First-principles data

NaTl<sub>3</sub>Li<sub>4</sub>S<sub>4</sub> (#215) | PBE | conduction-band effective mass 0.51 m_0
Sr<sub>2</sub>ZrTiO<sub>6</sub> (#87), sheared by +3.6% between the [100] and [001] axes | PBEsol | conduction-band effective mass 0.72 m_0
CuBiAsCl (#160) | PBE+D3(BJ) (remark: doubtful) | conduction-band effective mass 0.52 m_0
ordered Sn<sub>0.2</sub>Si<sub>0.8</sub> (#8) | PBE (remark: doubtful: the gap is so narrow that the bands may be inverted) | conduction-band effective mass 0.25 m_0